Simulation summary

DD-r2SCANH with spin-orbit coupling gives K2TlCl3 (space group P4/mmm) a DD-r2SCANH minimum direct gap minus fundamental gap of 0.78 eV.